First-principles data

tetragonal Au$_2$Sn (space group P4/nmm) by vdW-DF-cx => calculated band gap 0.0 eV